r2SCAN meta-GGA run on amorphous multicomponent oxide with In, Ga and Zn cations in a mole ratio of 3:2:1, In atom (bonded to 5 O; to 6 O without the defect; 2.49 Å from the defect) at an O vacancy holding one H (charge +1; as H on metal; the missing O was bonded to 2 In and 2 Ga; nearest metals Ga at 1.8 Å, Ga at 2.1 Å, In at 2.5 Å, In at 2.6 Å and In at 3.6 Å) (remark: not checked against measurements; a learned potential made the glass; without the cell's charged background, about 0.2 eV higher per unit of positive charge; with the core hole its sign may differ) finished: initial-state In 1s binding energy relative to the average for indium in the defect-free film = 0.47 eV, initial-state ΔBE(In 1s) vs. the same atom without the defect = 0.40 eV
r2SCAN meta-GGA run on amorphous In2O3, In atom (bonded to 6 O; 2.68 Å from the defect) at interstitial H (charge -1; as a hydroxyl; nearest metals In at 2.6 Å, In at 2.7 Å, In at 2.7 Å, In at 2.9 Å and In at 3.5 Å) (remark: not checked against measurements; a learned potential made the glass; it may ionize in a larger cell; metals trap two of the electrons, and in HSE06 such forms are almost never as stable as charge +1; includes a lasting rearrangement of the glass; without the cell's charged background, about 0.2 eV higher per unit of positive charge; with the core hole its sign may differ) finished: initial-state In 1s binding energy relative to the average for indium in the defect-free film = -0.21 eV, initial-state ΔBE(In 1s) vs. the same atom without the defect = 0.09 eV
r2SCAN meta-GGA run on In-Ga-O in the amorphous phase (In:Ga at. ratio 3:1), In atom (neighbours O at 2.07, 2.09, 2.27 and 2.31 Å; H at 1.80 Å; nearest metal In at 3.09 Å; 1.8 Å from the defect) at interstitial H (charge -1; as H on metal; nearest metals In at 1.8 Å, In at 2.0 Å, Ga at 2.9 Å, In at 3.1 Å and In at 3.3 Å) (remark: not checked against measurements; a learned potential made the glass; usually not the lowest form at this charge; without the cell's charged background, about 0.2 eV higher per unit of positive charge; with the core hole its sign may differ) finished: initial-state In 1s binding energy relative to the average for indium in the defect-free film = 0.39 eV, initial-state ΔBE(In 1s) vs. the same atom without the defect = 0.14 eV
r2SCAN meta-GGA run on amorphous In-Ga-Zn oxide (In:Ga:Zn = 3:1:2), In atom (with a share of the trapped electrons; neighbours O at 2.17, 2.26, 2.30 and 2.36 Å; nearest metal Zn at 2.75 Å; 2.96 Å from the defect) at interstitial H (charge -1; as a hydroxyl; nearest metals In at 2.5 Å, In at 2.6 Å, Zn at 2.6 Å, Zn at 2.7 Å and Zn at 2.7 Å) (remark: not checked against measurements; a learned potential made the glass; metals trap two of the electrons, and in HSE06 such forms are almost never as stable as charge +1; includes a lasting rearrangement of the glass; without the cell's charged background, about 0.2 eV higher per unit of positive charge; with the core hole its sign may differ) finished: initial-state In 1s binding energy relative to the average for indium in the defect-free film = 0.30 eV, initial-state ΔBE(In 1s) vs. the same atom without the defect = 0.08 eV